First-principles data

compound & case & method & remark & isotropic hyperfine constant a(²⁹Si) [MHz] & ²⁹Si anisotropic hyperfine parameter b (with A∥ = a + 2b) [MHz] \\
\hline
Si (silicon) & tin-vacancy complex (Sn_Si–V_Si), charge +1, spin 1/2, about C2h symmetry, nucleus: Si with 4 Si at 2.35 to 2.36 Å, 3.89 Å from the atom with the most spin, mean of 4 alike & PBEsol on HSE06 geometries & sensitive to the k-mesh; the isotropic part lacks core polarization & -5.82 & -2.67 \\